First-principles data

At the PBEsol level, the (100) surface of Pu2Ni2In [P4/mbm] (10.6 Å film) (remark: not the ground state; doubtful) shows a surface energy σ of 1.47 J/m2.

According to r2SCAN+SOC, the (010) face of Y6P5As [C2/m, #12] (17.9-Å-thick slab) has a computed band gap of 0.00 eV.

According to MS1, silicon replacing sulfur in InS [Pnnm, #58] (1 in every 16 substituted) (remark: doubtful: it includes the strain energy of another functional's geometry) has a substitution energy E_sub of 2.57 eV.

At the HSE06 level, bismuth replacing magnesium in MgAl2O4 spinel [Fd-3m, #227] (1 in every 8 substituted) shows a computed largest gap near EF of 4.036 eV, a computed gap between the highest occupied and lowest unoccupied levels of 0.769 eV, a total spin moment ms of the cell of 1 Bohr magnetons and a maximum site-projected spin moment of 0.346 Bohr magnetons.

At the PET-OMat-S (machine-learned potential) level, ordered Si2.5Ge0.5C2 [Imm2, #44] shows a bulk modulus of 164 GPa.

According to PBEsol, the (10-10) surface of Hf3PtAl3Ge2 [P-62m] (17.6 Å film) has a work function of 3.74 eV.

At the HSE06 level, the (11-20) face of NdTlS2 [R-3m, #166] (4.1-Å-thick slab) shows a magnetic moment of 0.75 μB per atom.

At the r2SCAN level, In2Ga2N3As [Cm] shows a bulk modulus of 111 GPa.

According to optPBE-vdW, HfZr2MoN4 [P3m1, #156] has an average DOS within approximately ±0.4 eV of the Fermi level of 0.532 states/eV per atom.

At the r2SCAN+D3(BJ) level, a free-standing 2D crystal of Sn3ZnO4 [Amm2, #38] (layer number N = 1) shows an E_f of -1.25 eV per atom.

According to r2SCAN+rVV10+SOC, antimony replacing germanium in ordered Ge0.125Si0.875 [C2/m, #12] (1 in every 6 substituted) (remark: doubtful: it includes the strain energy of another functional's geometry) has a substitution energy E_sub of 1.14 eV.

According to r2SCAN, the (10-10) surface of Hf6AuAs2 [P-62m] (19.3 Å film) has a surface energy σ of 1.74 J/m2.

At the r2SCAN level, the neutral oxygen vacancy (1-fold site) in Cu2MoO5 [C2/m, #12] (32-atom simulation cell) shows a total spin moment ms of the cell of 6 Bohr magnetons and a maximum site-projected spin moment of 0.623 Bohr magnetons.

According to HSEsol, HfPtAl [P-62c, #190] has an average DOS within approximately ±0.4 eV of the Fermi level of 0.282 states/eV per atom.

At the PBEsol level, ScTiIrNi [F-43m] shows an average DOS within approximately ±0.4 eV of the Fermi level of 0.883 states/eV per atom.

At the HSE06 level, the (001) surface of MgV4S8 [F-43m] (14.6 Å film) shows a magnetic moment of 0.46 μB per atom.

According to PET-MAD-S 1.6 (machine-learned potential), Cs2NH5 [Cm, #8] has a bulk modulus of 9 GPa.

At the r2SCAN level, the (100) face of Cd2HgS3 [Cmc21, #36] (12.4-Å-thick slab) shows an E_vac − E_CBM of 4.52 eV.

According to r2SCAN, ordered Ta1.75Nb0.25C [Pm, #6] has a bulk modulus of 269 GPa.

At the LDA level, the (11-20) face of LaSF [P-6m2, #187] (16.4-Å-thick slab) shows an E_vac − E_CBM of 3.69 eV.

According to LDA, the (110) surface of Fe2Ir3Zn [P4/mmm] (3.8 Å film) has a magnetic moment of 0.82 μB per atom.

At the MACE-MPA-0 (machine-learned potential) level, the (110) face of MgCo5Ga4 [P4/mmm, #123] (8.1-Å-thick slab) shows a surface energy σ of 1.52 J/m2.

According to HSE06, the (001) face of AgAu3Sn [C2/c, #15] (9.7-Å-thick slab) (remark: doubtful: it includes the strain energy of another functional's geometry) has a surface energy σ of 0.51 J/m2.

According to PBEsol, Co substituting for Pt (next to 3 In and 9 Pt) in Pt5In [P-62m] (20% Co) has an average DOS within approximately ±0.4 eV of the Fermi level of 1.019 states/eV per atom, a degree of spin polarisation around EF of -49.04 %, a total spin moment ms of the cell of 2.137 Bohr magnetons and a maximum site-projected spin moment of 1.801 Bohr magnetons.